Computed values

zinc-blende SiC, Cl replacing C, charge +2, 1 unpaired electron, no free-carrier scattering, 1e20 defects/cm³ | r2SCAN + T-matrix and Boltzmann transport (remark: this method missed its lab check on dopants that give free carriers; the defect's scattering is probably a little low; leaves out scattering by the defect's spin or reorientation; may not be converged in the phonon mesh) | lattice thermal conductivity at 300 K with defect scattering from force-constant changes only 264 W/m-K
beta-Ga2O3 [No. 12], Au replacing Ga, octahedral Ga site, neutral, 1e20 defects/cm³, averaged over directions | HSE06 (partly with r2SCAN force constants) + T-matrix and Boltzmann transport (remark: the same calculation in r2SCAN missed its lab check) | 300 K lattice thermal conductivity with phonon MFPs boundary-limited to 20 nm 4.93 W/m-K | 300 K lattice thermal conductivity with phonon MFPs boundary-limited to 100 nm 7.46 W/m-K | 300 K lattice thermal conductivity with phonon MFPs boundary-limited to 1000 nm 10.9 W/m-K